According to PBE+U, Cr2 Nb2 O9 Pb1 [Cmc2$_{1}$, no. 36] has a magnetic moment of 0.43 μB/atom.
According to r2SCAN, Cr1 Mo1 O6 [Amm2, no. 38] has a volume of 14.2 Å³/atom.
According to LDA, Mo2S3Se [P3m1] (+1.5% biaxial strain in the (0001) plane) has an electron effective mass of 0.61 m_e.
According to PBE, Zr3Co8Al [R3m] has a volume of 13.3 Å³/atom.
At the rev-vdW-DF2 level, Mo1 S2 Se2 Sn1 [P$\bar{6}$m2, no. 187] (remark: without LO-TO splitting) shows a highest zone-center phonon of 354 cm-1.
At the PET-OMat-S (machine-learned potential) level, Mo1 Pt1 Ti2 [Fm$\bar{3}$m, no. 225] shows a volume of 15.5 Å³/atom.
According to LDA, Ni1 Pt1 S1 Te1 [R3m, no. 160] has a density of states within about 0.2 eV of the Fermi level of 0.681 states/eV per atom and a mean Fermi velocity of 4.612 10⁵ m/s.
At the PBE+D3 level, GaBP2 [R3m] shows a bulk modulus of 107 GPa.
In the lab, TiO2 (anatase, I41/amd) shows a smallest direct gap of 3.5 eV. At the HSE06 level, TiO2 [P42/nmc] shows a theoretical smallest direct gap of 4.099 eV.
According to PBEsol, Ag2 In2 Si1 [Cm, no. 8] has a formation energy of 0.17 eV/atom.
According to LDA, Hf5SiN8 [I-4] (remark: doubtful) has an electron effective mass of 1.35 m_e.
According to r2SCAN, Al1 In3 N6 Sc2 [Amm2, no. 38] has a lattice constant a of 4.546 Å, a lattice constant b of 4.566 Å, a lattice constant c of 13.49 Å, a density of 6.469 g/cm³ and a mean distance to the nearest neighbour of 2.174 Å.
At the SevenNet-l3i5 (machine-learned potential) level, As1 Fe1 S1 Y1 [P4/nmm, no. 129] (remark: doubtful: it relaxed to a cell whose proportions differ from the given one's by over 8%) shows a formation energy of -0.65 eV/atom.
According to LDA, a two-dimensional structure of Ge1 Sb2 Se2 Te2 (biaxially strained in plane by +1.2%) (remark: doubtful) has an ionization potential of 5.99 eV.
At the PET-MAD-S 1.6 (machine-learned potential) level, delafossite silver cobaltite [R$\bar{3}$m, no. 166] shows a volume of 10.3 Å³/atom.
At the LDA level, WC-type HfS [P-6m2] (remark: without LO-TO splitting) shows a highest zone-center phonon of 334 cm-1.
At the HSEsol level, Ba1 Hf1 O6 Sr1 Zr1 [P4$_{2}$/mmc, no. 131] (remark: doubtful: it includes the strain energy of another functional's geometry) shows an energy relative to the F-43m order of 0.155 meV/atom.
According to revPBE+D3, ordered Mg$_{0.5}$Zn$_{0.5}$O [Pmn2$_{1}$, no. 31] (uniaxial strain ε = -2% along [010]) (remark: without LO-TO splitting) has a highest zone-center phonon of 541 cm-1.
At the PBE+U level, Co1 K2 Ni1 O3 [C2/c, no. 15] shows a formation energy of -1.29 eV/atom.
According to PBE, cubic perovskite rubidium trifluorozincate (remark: without LO-TO splitting) has a highest zone-center phonon of 331 cm-1.
According to vdW-DF-cx, N1 Ru1 W1 [P4/nmm, no. 129] (uniaxially strained by +2.4% along [100], zero transverse strain) has a density of states within about 0.2 eV of the Fermi level of 0.726 states/eV per atom.
At the PBE level, Ba2ZrNbO6 [P4/mmm] (-2% uniaxial strain along [100]) shows a density of states within about 0.2 eV of the Fermi level of 0.233 states/eV per atom, an energy relative to the unstrained cell of 4.886 meV/atom and a uniaxial stress, positive in tension of -5.709 GPa.
According to HSE06@PBE, Hf3 S8 Sn1 [P$\bar{3}$m1, no. 164] has a theoretical smallest direct gap of 2.548 eV.
According to r2SCAN, Hf1 S4 Sn1 [P$\bar{3}$m1, no. 164] has an electron effective mass of 0.47 m_e.